Compound	Space group	System	Functional	Result
NiAs-type AlAs	P63/mmc	B substituting for Al, 1 in 18	r2SCAN	lattice constant a 3.756 Å; lattice constant c 5.941 Å; mean distance from the doped site to its 6 nearest neighbours 2.473 Å; change in volume per atom 0.537 %
MgSr3N	R-3m	-	r2SCAN	lattice constant a 7.580 Å; lattice constant c 9.288 Å
InIr2W	P4/mmm	Al_In, site fraction 1/8	r2SCAN	lattice constant a 2.862 Å; lattice constant c 7.642 Å; mean distance from the doped site to its 12 nearest neighbours 2.825 Å; change in volume per atom -1.156 %
TiCoInS3	P21/m	Pt_Ti, site fraction 1/6	PBEsol	lattice constant a 8.090 Å; lattice constant b 3.454 Å; lattice constant c 8.604 Å; mean distance from the doped site to its 8 nearest neighbours 2.532 Å; change in volume per atom 0.118 %
MnAlSi	P4/nmm	Pb substituting for Al, 1 in 8	r2SCAN	lattice constant a 3.842 Å; lattice constant c 5.887 Å; mean distance from the doped site to its 9 nearest neighbours 2.781 Å; change in volume per atom 3.962 %
InPd7Sb2	I4/mmm	-	r2SCAN	lattice constant a 4.039 Å; lattice constant c 21.96 Å; density 10.23 g/cm³; mean distance to the nearest neighbour 2.695 Å; shortest distance between two atoms 2.647 Å
Sn2In3PtY3	P-62m	-	r2SCAN	lattice constant a 7.593 Å; lattice constant c 4.396 Å; density 7.897 g/cm³; mean distance to the nearest neighbour 2.911 Å; shortest distance between two atoms 2.836 Å
Mo2V6Nb	C2/m	-	r2SCAN	lattice constant a 9.610 Å; lattice constant b 3.061 Å; lattice constant c 9.177 Å; density 7.612 g/cm³; mean distance to the nearest neighbour 2.588 Å; β of the conventional cell 107.4 °
cubic spinel Ga2ZnO4	-	Ni_Zn, site fraction 1/4	r2SCAN	lattice constant a 8.326 Å; mean distance from the doped site to its 4 nearest neighbours 1.963 Å; change in volume per atom -0.086 %
Sr2AlGeP	P21/m	Bi substituting for Ge, 1 in 8	r2SCAN	lattice constant a 7.546 Å; lattice constant b 4.287 Å; lattice constant c 9.445 Å; mean distance from the doped site to its 2 nearest neighbours 2.795 Å; change in volume per atom 1.252 %
6R-TaS2	-	Bi_S (site 4 of 4), site fraction 1/16	r²SCAN+D3(BJ)	lattice constant a 3.339 Å; lattice constant c 36.52 Å; mean distance from the doped site to its 3 nearest neighbours 2.964 Å; change in volume per atom 1.906 %
CaMoSiO5	C2/c	Al substituting for Si, 1 in 4	r2SCAN	lattice constant a 6.660 Å; lattice constant b 8.826 Å; lattice constant c 7.205 Å; mean distance from the doped site to its 4 nearest neighbours 1.754 Å; change in volume per atom 0.138 %